First-principles data

r²SCAN on HSE06 geometries predicts that substitutional niobium on the zirconium site next to substitutional lanthanum on the zirconium site (Nb_Zr–La_Zr) in monoclinic zirconium(IV) oxide (space group P2_1/c) (charge -1, spin 1/2, about C1 symmetry, nucleus: Nb with 7 O at 1.98 to 2.29 Å, part of the defect and with the most spin) (remark: transition-metal guests' couplings missed their lab check; the orbital term is left out, and may be large; in a test radical the isotropic part was over 25% off the all-electron value) has an anisotropic hyperfine constant b of ⁹³Nb (A∥ = a + 2b) of -85.3 MHz.
r²SCAN on HSE06 geometries predicts that substitutional niobium on the hafnium site (Nb_Hf) in monoclinic hafnium(IV) oxide (charge 0, spin 1/2, about C1 symmetry, nucleus: Nb with 7 O at 2.00 to 2.26 Å, part of the defect and with the most spin) (remark: transition-metal guests' couplings missed their lab check; the orbital term is left out, and may be large; in a test radical the isotropic part was over 25% off the all-electron value) has an anisotropic hyperfine constant b of ⁹³Nb (A∥ = a + 2b) of 101 MHz.